formula  system  method  remark  result
amorphous-like RuO₂ layer on Ru(0001) with 3.8 surface OH per nm² (modelling Ru's native oxide)  reaction Ru(acac)3 → C15H20O6Ru* + H* (by C-H scission; Ru(acac)3 = tris(acetylacetonato)ruthenium), supercell area of 1.57 nm²  r2SCAN+rVV10  not checked against measurements; a product has no bond to the surface, and might desorb; one patch of a glass that a learned potential made  annealed-surface reaction energy, separated reactants to adsorbed products -1.19 eV
amorphous MoO₃ with 4.1 OH/nm² (model of the native oxide on Mo)  reaction [C6H6N]* + Ru(tmm)(CO)3 → [C6H6N]Ru(tmm)(CO)2* + CO (Ru(tmm)(CO)3 = tricarbonyl(trimethylenemethane)ruthenium) at a full inhibitor layer of aniline (bound by aniline + OH* → C6H6N* + H2O; 2.7 per nm²), less one molecule per cell,, supercell area of 1.46 nm²  optB88-vdW//r2SCAN+rVV10  not checked against measurements; one patch of a glass that a learned potential made  reaction energy before product desorption, relative to the separated reactants 0.44 eV; reaction energy to the fully separated products, referenced to the separated reactants 0.75 eV
amorphous HfO₂ with a surface F density of 6.7 nm⁻²  reaction Ru(tmm)(CO)3 → Ru(tmm)(CO)2* + CO (Ru(tmm)(CO)3 = tricarbonyl(trimethylenemethane)ruthenium) at a full inhibitor layer of butanethiol (bound by BuSH + F* → C4H9S* + HF; 4.2 per nm²), supercell area of 1.19 nm²  r2SCAN+rVV10  not checked against measurements; a surface atom is drawn up, over an unknown barrier; one patch of a glass that a learned potential made; the slab has a lower form  reaction energy before product desorption, relative to the separated reactants 2.40 eV; reaction energy to the fully separated products, referenced to the separated reactants 2.41 eV
clean W(110) surface  reaction Hf(NMe2)4 → C8H23HfN4* + H* (by C-H scission; Hf(NMe2)4 = tetrakis(dimethylamido)hafnium) at a full inhibitor layer of pentanenitrile (bound by BuCN → C5H8N* + ½ H2; 2.7 per nm²), less one molecule per cell,, supercell area of 1.48 nm²  optB88-vdW//r2SCAN+rVV10  not checked against measurements; other bonds change too  reaction energy before product desorption, relative to the separated reactants -1.76 eV
bare Ru(0001)  reaction AlEt3 → AlEt2* + Et* (AlEt3 = triethylaluminium) at a full inhibitor layer of butanethiol (bound by BuSH → C4H9S* + ½ H2; 5.7 per nm²), less one molecule per cell,, 1.57 nm² cell  rev-vdW-DF2//r2SCAN+rVV10  not checked against measurements  reaction energy before product desorption, relative to the separated reactants -0.31 eV
bare TiN(100)  reaction [C4H4N]* + Mo(CO)6 → [C4H4N]Mo(CO)5* + CO at a full inhibitor layer of pyrrole (bound by pyrrole → C4H4N* + ½ H2; 3.9 per nm²), 1.78 nm² cell  optB88-vdW//r2SCAN+rVV10  not checked against measurements; other bonds change too  reaction energy before product desorption, relative to the separated reactants 0.14 eV; reaction energy to the fully separated products, referenced to the separated reactants 0.17 eV
(0001)-oriented 4H-SiC whose topmost Si atoms each carry one OH  reaction O-H* + Hf(NEtMe)4 → O-Hf(NEtMe)3* + HNEtMe (Hf(NEtMe)4 = tetrakis(ethylmethylamido)hafnium), supercell area of 1.80 nm²  optB88-vdW//r2SCAN+rVV10  not checked against measurements; on the hexagonally stacked one of this polytype's two terraces; the gaseous product is hardly bound there  reaction energy before product desorption, relative to the separated reactants -1.59 eV
clean Cu(111) surface  reaction [C3H7O]* + HfCl4 → Cl* + [C3H7O]HfCl3 at a full inhibitor layer of isopropanol (bound by iPrOH → C3H7O* + ½ H2; 3.4 per nm²), supercell area of 1.48 nm²  optB88-vdW//r2SCAN+rVV10  not checked against measurements  reaction energy to the fully separated products, referenced to the separated reactants -0.91 eV
a-WO₃ with 4.1 OH/nm² (W native oxide model)  reaction O-[C5H13O2Si]* + HfCl4 → O-HfCl3* + [C5H13O2Si]Cl at a full inhibitor layer of trimethoxy(propyl)silane (bound by Si(nPr)(OMe)3 + H* → SiC5H13O2* + CH4O; 2.0 per nm²), less one molecule per cell,, supercell area of 1.46 nm²  ωB97M-V//r2SCAN+rVV10  not checked against measurements; one patch of a glass that a learned potential made; the by-product is still bonded  reaction energy ΔEr from isolated reactants to the intermediate before by-product release 0.52 eV
Si(100)-(2×1), with one H on each dimer atom, carrying the product of Ru(dmbd)(CO)3 → Ru(dmbd)(CO)2* + CO  reaction Ru(dmbd)(CO)2* + H2 → RuH(CO)2(dmbd·H)* (and then RuC8H12O2 leaves to the gas), supercell area of 1.18 nm²  optB88-vdW//r2SCAN+rVV10  not checked against measurements  reaction energy before product desorption, relative to the separated reactants 0.18 eV; reaction energy to the fully separated products, referenced to the separated reactants 0.73 eV; energy cost of desorbing the volatile by-product 0.55 eV
amorphous Al₂O₃ with 7.2×10¹⁴ OH/cm²  reaction O-H* + MoO2(acac)2 → O-MoO2(acac)* + Hacac (MoO2(acac)2 = bis(acetylacetonato)dioxomolybdenum) at a full inhibitor layer of aniline (bound by aniline + OH* → C6H6N* + H2O; 4.5 per nm²), less one molecule per cell,, supercell area of 1.11 nm²  HSE06-D3(BJ)//r2SCAN+rVV10  not checked against measurements; one patch of a glass that a learned potential made; the slab has a lower form  reaction energy before product desorption, relative to the separated reactants -0.48 eV; reaction energy to the fully separated products, referenced to the separated reactants 0.05 eV
O-Ru(C₅H₅)(CO)₂*-bearing amorphous TiO₂ (4.1 OH per nm²) from O-H* + Ru(C5H5)(C2H5)(CO)2 → O-Ru(C₅H₅)(CO)₂* + C₂H₆  reaction Ru(C5H5)(CO)2* + H2 → RuH(C5H5)(CO)2* + H* (with that H on an atom that held the fragment), supercell area of 1.46 nm²  HSE06-D3(BJ)//r2SCAN+rVV10  not checked against measurements; a product has no bond to the surface, and might desorb; one patch of a glass that a learned potential made; other bonds change too  reaction energy before product desorption, relative to the separated reactants -0.74 eV
α-cristobalite SiO2(101) with 4.9 Si-H per nm²  reaction Si-H* + RuCp2 → Si-Ru(C5H5)* + CpH (RuCp2 = bis(cyclopentadienyl)ruthenium), 1.63 nm² cell  r2SCAN+rVV10  not checked against measurements  reaction energy before product desorption, relative to the separated reactants 1.75 eV; reaction energy to the fully separated products, referenced to the separated reactants 2.45 eV; energy cost of desorbing the volatile by-product 0.70 eV
bare TaN(100), cubic phase, distorted  reaction Ru(chd)(CO)3 → RuC9H8O3* (in which its C bonds to the surface's N; Ru(chd)(CO)3 = tricarbonyl(1,3-cyclohexadiene)ruthenium), supercell area of 1.54 nm²  RPBE//r2SCAN+rVV10  not checked against measurements; a structure isn't fully relaxed; its electronic state is in doubt; the ideal slab's distortion is peculiar to this cell  reaction energy before product desorption, relative to the separated reactants -0.23 eV
clean Pt(111) surface  reaction Ru(EtCp)(dmpd) → Ru(EtCp)* + dmpd* (Ru(EtCp)(dmpd) = (2,4-dimethylpentadienyl)(ethylcyclopentadienyl)ruthenium), supercell area of 1.07 nm²  optB88-vdW//r2SCAN+rVV10  not checked against measurements; its electronic state is in doubt  reaction energy before product desorption, relative to the separated reactants -2.82 eV
clean Co(0001) surface  reaction CoCp(CO)2 → Co(CO)2* + C5H5* (CoCp(CO)2 = dicarbonyl(cyclopentadienyl)cobalt), supercell area of 0.84 nm²  optB88-vdW//r2SCAN+rVV10  not checked against measurements; a structure isn't fully relaxed; other bonds change too  reaction energy before product desorption, relative to the separated reactants -2.38 eV
clean Mo(110) surface  reaction C3H9Si* + H2 → C3H10Si + H* at a full inhibitor layer of (diethylamino)trimethylsilane (bound by SiMe3(NEt2) → C4H10N* + SiC3H9*; 1.3 per nm²), supercell area of 1.54 nm²  rev-vdW-DF2//r2SCAN+rVV10  r2SCAN+rVV10 missed its lab check on layers' densities and losses  reaction energy to the fully separated products, referenced to the separated reactants 0.55 eV
m-ZrO₂(-111) hydroxylated with 4.5 bridging OH nm⁻²  reaction O-H* + Zr(NMe2)4 → O-Zr(NMe2)3* + HNMe2 (Zr(NMe2)4 = tetrakis(dimethylamido)zirconium) at a full inhibitor layer of butanethiol (bound by BuSH + OH* → C4H9S* + H2O; 3.0 per nm²), supercell area of 1.33 nm²  ωB97M-V//r2SCAN+rVV10  not checked against measurements; other bonds change too  reaction energy before product desorption, relative to the separated reactants -1.55 eV; reaction energy to the fully separated products, referenced to the separated reactants -1.78 eV
Cu2O(100) with 5.6 bridging OH per nm² (a model of copper's native oxide), carrying the product of O-H* + Mo(NtBu)2(NMe2)2 → O-Mo(NtBu)2(NMe2)* + HNMe2  reaction Mo(NtBu)2(NMe2)* + H2 → MoH(NtBu)(NHtBu)(NMe2)*, supercell area of 1.43 nm²  r2SCAN+rVV10  not checked against measurements  reaction energy before product desorption, relative to the separated reactants 0.17 eV
bare C54-TiSi₂(001) slab  reaction Ru(C6H6)(chd) → Ru(C6H6)* + chd* (Ru(C6H6)(chd) = (benzene)(1,3-cyclohexadiene)ruthenium), supercell area of 1.57 nm²  rev-vdW-DF2//r2SCAN+rVV10  not checked against measurements; the slab has a lower form  reaction energy before product desorption, relative to the separated reactants -4.13 eV
unpassivated (010)-oriented NiSi (Pnma axes, with b the smallest lattice constant)  reaction HfCp(NMe2)3 → Hf(C5H5)(NMe2)2* + NMe2* (with further changes of bonds; HfCp(NMe2)3 = (cyclopentadienyl)tris(dimethylamido)hafnium), supercell area of 1.13 nm²  r2SCAN+rVV10  not checked against measurements; other bonds change too; the slab has a lower form  reaction energy before product desorption, relative to the separated reactants -2.34 eV
dimerized Ge(100)-(2×1) surface saturated with one H atom per dimer atom  reaction Ge-H* + HfCl4 → Ge-Cl* + HfHCl3, supercell area of 1.28 nm²  r2SCAN+rVV10  not checked against measurements  reaction energy before product desorption, relative to the separated reactants 0.54 eV; reaction energy to the fully separated products, referenced to the separated reactants 1.34 eV; energy cost of desorbing the volatile by-product 0.80 eV
bare WC(0001), ending in W  reaction Ru(dmbd)(CO)3 → C9H9O3Ru* + H* (by C-H scission; Ru(dmbd)(CO)3 = tricarbonyl(2,3-dimethylbutadiene)ruthenium), 0.88 nm² cell  r2SCAN+rVV10  not checked against measurements  annealed-surface reaction energy, separated reactants to adsorbed products -6.45 eV
β-Si₃N₄(0001) with 6.0 Si-H/nm² and 6.0 NH/nm²  reaction Si-H* + Ru(dmbd)(CO)3 → Si-Ru(CO)3(dmbd·H)* (Ru(dmbd)(CO)3 = tricarbonyl(2,3-dimethylbutadiene)ruthenium), supercell area of 1.50 nm²  rev-vdW-DF2//r2SCAN+rVV10  not checked against measurements  reaction energy before product desorption, relative to the separated reactants 0.74 eV